[GGA-PBEsol] (0 1 0)-oriented monoclinic Zn2Mg2Se3Te surface (space group Cm), t_film = 6.3 Å: conduction band minimum below the vacuum level = 3.50 eV
[r²SCAN] Mg2Zn3S4Se (space group Cm), (010) surface, 3.9 Å film: conduction band minimum below the vacuum level = 2.94 eV
[HSE] (0 1 0)-oriented monoclinic ordered Sr0.2Ca0.8O surface (space group C2/m), t_film = 3.4 Å: conduction band minimum below the vacuum level = 1.15 eV
[r²SCAN] (1 0 0)-oriented orthorhombic silver sulfide surface (space group P2_12_12_1), t_film = 8.8 Å: conduction band minimum below the vacuum level = 4.03 eV [experiment: Ag2S (P21/c): electron affinity 3.66 eV]
[GGA-PBEsol] (0 1 0)-oriented monoclinic BiSO3F surface (space group P2_1/m), t_film = 14.2 Å: conduction band minimum below the vacuum level = 3.33 eV
[HISS] monoclinic Ga2In2Se3Te (space group Pm), 2D sheet, number of layers: 2 (remark: doubtful): conduction band minimum below the vacuum level = 4.26 eV
[vdW-DF3-opt1] La2GeI2, bromine incorporated on the iodine sublattice (BrI) in a sheet, sublattice concentration 1/14 (remark: doubtful: the result may have an error that comes from the set-up or the analysis): conduction band minimum below the vacuum level = 4.63 eV
[LDA] (11-20)-oriented hexagonal lithium sulfide surface (space group P6_3/mmc), t_film = 5.8 Å: conduction band minimum below the vacuum level = 2.35 eV